First-principles data

a-Ta₂O₅ with a surface OH coverage of 4.7 per nm², reaction O-H* + MoO2Cl2 → O-MoOCl2(OH)*, 1.27 nm² cell by r2SCAN+rVV10 (remark: one patch of a glass that a learned potential made; other bonds change too; the slab has a lower form) -> q_B(reacting H, TS) from Bader charge analysis 0.63 e, q_B(reacting Mo, TS) from Bader charge analysis 2.62 e
aminated monoclinic HfO2(001), with 3.8 bridging NH2 and 3.8 bridging OH per nm², reaction N-H* + SiMe3(NMe2) → N-SiMe3* + HNMe2 (first ligand exchange), 1.06 nm² cell by r2SCAN+rVV10 -> net charge of the reacting H atom from Bader analysis of the transition state 0.50 e, net charge of the reacting Si atom from Bader analysis of the transition state 2.93 e
hydroxylated monoclinic ZrO₂(1̄11) with 4.5×10¹⁴ cm⁻² bridging OH groups, reaction O-H* + GaMe3 → O-GaMe2* + CH4 (first ligand exchange), 1.33 nm² cell by r2SCAN+rVV10 -> net charge of the reacting H atom from Bader analysis of the transition state 0.43 e, net charge of the reacting Ga atom from Bader analysis of the transition state 1.47 e, net charge of the reacting C atom from Bader analysis of the transition state -0.49 e
hydroxylated wurtzite ZnO(0001) with 5.6 bridging OH/nm², reaction O-H* + InMe3 → O-InMe2* + CH4 (first ligand exchange), 1.08 nm² cell by r2SCAN+rVV10 (remark: the polar slab has an unscreened field) -> net charge of the reacting H atom from Bader analysis of the transition state 0.53 e, net charge of the reacting In atom from Bader analysis of the transition state 1.47 e, net charge of the reacting C atom from Bader analysis of the transition state -0.41 e
amorphous WO₃ with an OH density of 4.1 nm⁻², as a model of native W oxide, reaction O-H* + Ru(acac)3 → O-Ru(acac)2* + Hacac (Ru(acac)3 = tris(acetylacetonato)ruthenium), 1.46 nm² cell by r2SCAN+rVV10 (remark: an unconfirmed saddle; one patch of a glass that a learned potential made) -> q_B(reacting H, TS) from Bader charge analysis 0.67 e, q_B(reacting Ru, TS) from Bader charge analysis 1.70 e
a-TiO₂ with a surface OH coverage of 4.1 per nm², reaction [C6H5N]H* + Ti(NMe2)4 → [C6H5N]Ti(NMe2)3* + HNMe2 (Ti(NMe2)4 = tetrakis(dimethylamido)titanium) at a full inhibitor layer of aniline (bound by aniline + OH* → C6H6N* + H2O; 2.7 per nm²), 1.46 nm² cell by r2SCAN+rVV10 (remark: one patch of a glass that a learned potential made) -> q_B(reacting H, TS) from Bader charge analysis 0.46 e, q_B(reacting Ti, TS) from Bader charge analysis 2.08 e
bare Mo(110) slab, reaction C5H7O2* + H2O → Hacac + OH* at a full inhibitor layer of acetylacetone (enol) (bound by Hacac → C5H7O2* + ½ H2; 3.3 per nm²), 1.54 nm² cell by r2SCAN+rVV10 (remark: the reference surface relaxed to a lower form) -> q_B(reacting H, TS) from Bader charge analysis 0.64 e
(110)-oriented InP with a clean surface, etch step *PH2 + *PH → *P + PH3(g) (PH3 forming from PH2 and a neighbouring PH; once the site has reacted with 3 HF), 1.47 nm² cell by r2SCAN+rVV10 (remark: the saddle covers only a later part of the step) -> Bader charge of the reacting H atom in the activated complex 0.08 e
β-Si₃N₄(0001) with 6.0 × 10¹⁴ cm⁻² OH and 6.0 × 10¹⁴ cm⁻² NH, reaction N-H* + Hf(NMe2)4 → N-Hf(NMe2)3* + HNMe2 (Hf(NMe2)4 = tetrakis(dimethylamido)hafnium) at a full inhibitor layer of (dimethylamino)trimethylsilane (bound by SiMe3(NMe2) + H* → SiC3H9* + C2H7N; 2.0 per nm²), less one molecule per cell,, 1.50 nm² cell by r2SCAN+rVV10 (remark: an unconfirmed saddle; other bonds change too; the slab has a lower form) -> q_B(reacting H, TS) from Bader charge analysis 0.49 e, q_B(reacting Hf, TS) from Bader charge analysis 2.52 e
bare Ru(0001) slab, reaction [C5H6O2]H* + HfCp(OMe)3 → [C5H6O2]Hf(C5H5)(OMe)2* + MeOH (HfCp(OMe)3 = (cyclopentadienyl)trimethoxohafnium) at a full inhibitor layer of acetylacetone (enol) (bound by Hacac → C5H7O2* + ½ H2; 2.5 per nm²), 1.57 nm² cell by r2SCAN+rVV10 -> q_B(reacting H, TS) from Bader charge analysis 0.65 e, q_B(reacting Hf, TS) from Bader charge analysis 2.56 e
bare Cu(111) slab, reaction Hthd → thd* + H* (by O-H scission; Hthd = 2,2,6,6-tetramethyl-3,5-heptanedione (enol)), 1.48 nm² cell by r2SCAN+rVV10 -> q_B(reacting H, TS) from Bader charge analysis 0.13 e
alpha-cristobalite SiO₂(101) with 4.9 surface Si-H sites/nm², reaction Si-H* + SiMe3(NMe2) → Si-SiMe3* + HNMe2 (SiMe3(NMe2) = (dimethylamino)trimethylsilane), 1.63 nm² cell by r2SCAN+rVV10 -> q_B(reacting H, TS) from Bader charge analysis 0.43 e, q_B(reacting N, TS) from Bader charge analysis -1.30 e
TiN(111) + 1 ML O (next-layer N sites) + 1/3 ML H (on O), reaction O-H* + RuO4 → O* and (RuO4·H)*, 0.93 nm² cell by r2SCAN+rVV10 -> q_B(reacting H, TS) from Bader charge analysis 0.66 e
a-Al₂O₃ with a surface OH coverage of 7.2 per nm², reaction [C2H2N3]H* + MoCl5 → [C2H2N3]MoCl4* + HCl at a full inhibitor layer of 1,2,4-triazole (bound by triazole + OH* → C2H2N3* + H2O; 2.7 per nm²), less one molecule per cell,, 1.11 nm² cell by r2SCAN+rVV10 (remark: an unconfirmed saddle; one patch of a glass that a learned potential made; the slab has a lower form) -> q_B(reacting H, TS) from Bader charge analysis 0.46 e, q_B(reacting N, TS) from Bader charge analysis -0.88 e, q_B(reacting Mo, TS) from Bader charge analysis 2.10 e, q_B(reacting Cl, TS) from Bader charge analysis -0.46 e
H-terminated 4H-SiC(0001) (one H per surface Si atom), reaction Si-H* + SiMe3(NMe2) → Si-SiMe3* + HNMe2 (SiMe3(NMe2) = (dimethylamino)trimethylsilane), 0.98 nm² cell by r2SCAN+rVV10 (remark: on the hexagonally stacked one of this polytype's two terraces) -> q_B(reacting H, TS) from Bader charge analysis 0.38 e, q_B(reacting N, TS) from Bader charge analysis -1.13 e
hydroxylated rutile SnO₂(110) with 4.7 terminal and 4.7 bridging OH groups per nm², reaction O-H* + ZnCl2 → O-ZnCl* + HCl (first ligand exchange), 1.29 nm² cell by r2SCAN+rVV10 (remark: sensitive to the slab's thickness) -> net charge of the reacting H atom from Bader analysis of the transition state 0.45 e, net charge of the reacting Zn atom from Bader analysis of the transition state 1.26 e, net charge of the reacting Cl atom from Bader analysis of the transition state -0.44 e